## gaseous ZrMe2
r²SCAN-D4//PBE0-D3(BJ) results
remark: a ground state's spin is unsure
E(S = 1) − E(S = 0): -7.7 kJ/mol

## gaseous RuO2(SiH3O)2
PBE0-D3(BJ)//ωB97X-D3(BJ) results
spin-splitting energy E(S = 1) − E(S = 0): 22.8 kJ/mol

## gaseous IrH(acac)(NH2), acac: acetylacetonate
PBE0-D3(BJ)//ωB97X-D3(BJ) results
spin-splitting energy E(S = 1) − E(S = 0): 27.9 kJ/mol

## gaseous RuOF4
ωB97M(2)//PBE0-D3(BJ) results
energy of the triplet relative to the singlet: 45.7 kJ/mol

## gaseous ScBr
ωB97M(2)//PBE0-D3(BJ) results
remark: a ground state's spin is unsure
E(S = 1) − E(S = 0): -6.5 kJ/mol

## gaseous ScCl
ωB97M(2)//PBE0-D3(BJ) results
remark: a ground state's spin is unsure
E(S = 1) − E(S = 0): -2.6 kJ/mol

## gaseous WF4
PBE0-D3(BJ) results
E(S = 1) − E(S = 0): 37.0 kJ/mol